Computed values

compound, symmetry, system, method, remark, result, observed
ordered In₀.₃₇₅Ga₀.₃₇₅Al₀.₂₅Sb, Cm, "neutral antimony vacancy (next to 4 Ga), 48-atom simulation cell", HSE06, -, computed gap between filled and empty levels 0.000 eV, -
RhV, P4/mmm, -, MACE-MPA-0 (machine-learned potential), -, energy of formation -0.37 eV per atom, -
In₄CuPt₂, R3̄m, -, MACE-MPA-0 (machine-learned potential), -, volume 21.6 Å³ per atom, -
LaMg₃, P6₃/mmc, -, PET-OMat-S (machine-learned potential), -, energy of formation -0.09 eV per atom, LaMg3 (Fm-3m): formation enthalpy = -53.6 kJ/mol
InZr₃B, Pm3̄m, -, r2SCAN+SOC, -, density of states within about 0.4 eV of the Fermi level 0.520 states/eV per atom, -
calcium fluoride, Fm3̄m, "(311)-oriented surface, film thickness 6.5 Å", HISS, -, ionization potential 10.50 eV, "CaF2 (Fm-3m): ionisation energy = 11.96 eV (printed as work function, counted from valence band top)"
ordered Hf₀.₆Zr₀.₂Ti₀.₂N, R3m, "substitutional sulfur impurity at the nitrogen site (site 2 of 5), substituted fraction x = 1/20", r²SCAN, -, density of states within about 0.4 eV of the Fermi level 0.328 states/eV per atom, -
ordered ZnSe₀.₂Te₀.₈, Cm, "(010)-oriented surface, film thickness 4.2 Å", HSE06, -, ionization potential 5.99 eV, -
scandium vanadate, Cmcm, "substitutional tin impurity at the vanadium site, substituted fraction x = 1/6", r²SCAN, -, lattice constant a 5.708 Å; lattice constant b 8.508 Å; lattice constant c 6.518 Å; mean distance from the doped site to its 4 nearest neighbours 1.940 Å; change in volume per atom 1.353 %, -
cesium hydrosulfide, I4/m, "(101)-oriented surface, film thickness 12.0 Å", PET-OMAD-S (machine-learned potential), -, surface energy 0.14 J/m², -
BiAgF₄, P4/mmm, "(101)-oriented surface, film thickness 13.0 Å", r²SCAN, -, surface energy 0.34 J/m², -
ScZr2Fe, -, "(001) film, about 8 Å thick (on the ordered crystal's own axes), with Co for the outermost Fe", PBEsol, -, computed band gap 0.00 eV, -
copper tungstate, P2₁/c, "substitutional tantalum impurity at the tungsten site, substituted fraction x = 1/4", r²SCAN, not the ground state, net spin moment of the cell 4.989 μB; largest spin moment on one atom 0.936 μB, -
Mg4Rh2Ag3, P-3m1, "(10-10) surface, 11.5 Å film", PET-MAD-S 1.6 (machine-learned potential), -, surface energy 1.53 J/m², -
copper molybdate, Cmcm, -, HISS, -, computed gap between filled and empty levels 4.432 eV; largest spin moment on one atom 0.817 μB, -
PdFe₂Nb, P4/mmm, "neutral iron-on-niobium antisite, 32-atom simulation cell", r²SCAN, -, mean outward shift of the defect site's first shell of neighbours -0.035 Å; largest shift of a host atom 0.040 Å, -
Al₅Pd₆, Immm, -, r2SCAN+rVV10+SOC, -, density of states within about 0.4 eV of the Fermi level 0.347 states/eV per atom, -
MnUBa₂O₆, Fm3̄m, "neutral uranium-on-manganese antisite, 40-atom simulation cell", HSE06, doubtful, computed widest gap near the Fermi level 1.071 eV, -
Ru₅TaSi₄, P4/mmm, "(110)-oriented surface, film thickness 4.1 Å", PBEsol, -, density of states within about 0.2 eV of the Fermi level 0.853 states/eV per atom, -
Mo2Ge3, C2/m, -, OFR2, -, density of states within about 0.4 eV of the Fermi level 0.563 states/eV per atom, -
Ga₃Sc₅, C2/m, "substitutional hafnium impurity at the scandium site (site 3 of 4), substituted fraction x = 1/20", r2SCAN+SOC, doubtful: it includes the strain energy of another functional's geometry, substitution energy 0.31 eV, -
stibnite antimony trisulfide, -, "substitutional mercury impurity at the antimony site (3-fold site), substituted fraction x = 1/16", r2SCAN+D3(BJ), -, lattice constant a 11.52 Å; lattice constant b 3.869 Å; lattice constant c 11.00 Å; mean distance from the doped site to its 3 nearest neighbours 2.559 Å; change in volume per atom -0.370 %, -
In₂Cu, Fm3̄m, -, PET-MAD-S 1.6 (machine-learned potential), -, volume 20.9 Å³ per atom, -
MgZn4, C2/m, "Ga substituting for Zn (site 1 of 2), 1 in 24", PBEsol, doubtful, density of states within about 0.4 eV of the Fermi level 0.299 states/eV per atom, -
ordered BiOBr₀.₅I₀.₅, P4mm, -, HSE06+D3(BJ), -, computed smallest direct gap 2.810 eV; hole mass (harmonic mean over directions) 0.641 m_e, -
AuCo₄Zr, F4̄3m, "substitutional platinum impurity at the cobalt site, substituted fraction x = 1/16", HSE06, -, substitution energy -1.12 eV, -
OsO₂Cl₂, I4/mmm, "isolated sheet, 2 layers thick", r2SCAN+D3(BJ)-ATM, doubtful, net moment 0.23 μB per atom, -
GeSi3C, R-3m, -, r2SCAN+SOC, -, computed band gap 0.00 eV, -
K₃Cl₂I, P3̄m1, -, PBEsol, -, lowest optical phonon at the zone centre (negative if imaginary) 55.01 cm⁻¹, -
GaPt₁₂Mn₃, P4/mmm, -, MACE-MPA-0 (machine-learned potential), -, bulk modulus 228 GPa, -
Au₈Ge, I4/mmm, -, PBEsol, -, volume 17.1 Å³ per atom, -
Cu₂SiO₃, Cmc2₁, "(110)-oriented surface, film thickness 4.7 Å", PBEsol, -, surface energy 0.51 J/m², -